Simulation summary

crystal  symmetry  case  theory  surface energy per unit area [J/m²]
orthorhombic Co3TaTi2  Imma  (001) surface plane, film thickness 11.8 Å  PBEsol  2.55
tetragonal Mo3Ta5  P4/mmm  (110) surface plane, film thickness 6.8 Å  PBEsol  2.92